Simulation summary

## gas-phase reaction WHF3 → WF2 + HF
transition-state theory on PBE0-D3(BJ) results
remark: not checked against measurements
log10 of the HPL rate constant k∞ in s⁻¹ at 200 °C: -17.2
log10 of the HPL rate constant k∞ in s⁻¹ at 300 °C: -11.9
log10 of the HPL rate constant k∞ in s⁻¹ at 400 °C: -8.1

## gas-phase reaction InCl2(O2CH) → InHCl2 + CO2
transition-state theory on r2SCAN-D4//PBE0-D3(BJ) results
remark: not checked against measurements
log10 of the HPL rate constant k∞ in s⁻¹ at 200 °C: -2.1
log10 of the HPL rate constant k∞ in s⁻¹ at 300 °C: 0.7
log10 of the HPL rate constant k∞ in s⁻¹ at 400 °C: 2.6

## gas-phase reaction WHF5 → WF4 + HF
transition-state theory on PBE0-D3(BJ) results
remark: not checked against measurements
log10 of the HPL rate constant k∞ in s⁻¹ at 200 °C: -2.4
log10 of the HPL rate constant k∞ in s⁻¹ at 300 °C: 0.5
log10 of the HPL rate constant k∞ in s⁻¹ at 400 °C: 2.5

## gas-phase reaction Si(tBu)(NMe2)3 → SiH(NMe2)3 + Me2C=CH2
transition-state theory on ωB97M-V//PBE0-D3(BJ) results
remark: not checked against measurements
log10 of the HPL rate constant k∞ in s⁻¹ at 200 °C: -27.4
log10 of the HPL rate constant k∞ in s⁻¹ at 300 °C: -20.5
log10 of the HPL rate constant k∞ in s⁻¹ at 400 °C: -15.6

## the gas-phase reaction BiH2(NEtMe) → BiH3 + MeN=CHMe
transition-state theory on CCSD(T)//PBE0-D3(BJ) results
remark: not checked against measurements
log10 of the HPL rate constant k∞ in s⁻¹ at 200 °C: -14.8
log10 of the HPL rate constant k∞ in s⁻¹ at 300 °C: -9.9
log10 of the HPL rate constant k∞ in s⁻¹ at 400 °C: -6.4

## gas-phase reaction SnH2 → Sn + H2
transition-state theory on PBE0-D3(BJ)//ωB97M-V results
remark: not checked against measurements; the products need a change of spin
log10 of the HPL rate constant k∞ in s⁻¹ at 200 °C: -0.5
log10 of the HPL rate constant k∞ in s⁻¹ at 300 °C: 1.9
log10 of the HPL rate constant k∞ in s⁻¹ at 400 °C: 3.5

## gas-phase reaction GeH3(CF3) → GeH2 + CHF3
transition-state theory on CCSD(T)//PBE0-D3(BJ) results
remark: not checked against measurements
log10 of the HPL rate constant k∞ in s⁻¹ at 200 °C: -14.1
log10 of the HPL rate constant k∞ in s⁻¹ at 300 °C: -9.2
log10 of the HPL rate constant k∞ in s⁻¹ at 400 °C: -5.8

## gas-phase reaction Zr(tBu)(NMe2)3 → ZrH(NMe2)3 + Me2C=CH2
transition-state theory on r2SCAN-D4//PBE0-D3(BJ) results
remark: not checked against measurements
log10 of the HPL rate constant k∞ in s⁻¹ at 200 °C: -0.3
log10 of the HPL rate constant k∞ in s⁻¹ at 300 °C: 2.1
log10 of the HPL rate constant k∞ in s⁻¹ at 400 °C: 3.8

## gas-phase reaction Bi(NEtMe)3 → Bi(NHMe)(NEtMe)2 + C2H4
transition-state theory on PBE0-D3(BJ) results
remark: not checked against measurements
log10 of the HPL rate constant k∞ in s⁻¹ at 200 °C: -14.0
log10 of the HPL rate constant k∞ in s⁻¹ at 300 °C: -9.2
log10 of the HPL rate constant k∞ in s⁻¹ at 400 °C: -5.9

## the gas-phase reaction Cu(NMe2) → CuH + MeN=CH2
transition-state theory on CCSD(T)//PBE0-D3(BJ) results
remark: not checked against measurements
log10 of the HPL rate constant k∞ in s⁻¹ at 200 °C: -1.5
log10 of the HPL rate constant k∞ in s⁻¹ at 300 °C: 1.1
log10 of the HPL rate constant k∞ in s⁻¹ at 400 °C: 3.0

## gas-phase reaction BH2(NHtBu) → BH2(NH2) + Me2C=CH2
transition-state theory on r2SCAN-D4//PBE0-D3(BJ) results
remark: not checked against measurements
log10 of the HPL rate constant k∞ in s⁻¹ at 200 °C: -19.6
log10 of the HPL rate constant k∞ in s⁻¹ at 300 °C: -13.6
log10 of the HPL rate constant k∞ in s⁻¹ at 400 °C: -9.3

## gas-phase reaction BH2(vinyl) → BH3 + C2H2
transition-state theory on CCSD(T)//ωB97M-V results
remark: not checked against measurements; the saddle lies below the separated products
log10 of the HPL rate constant k∞ in s⁻¹ at 200 °C: -6.9
log10 of the HPL rate constant k∞ in s⁻¹ at 300 °C: -3.4
log10 of the HPL rate constant k∞ in s⁻¹ at 400 °C: -0.9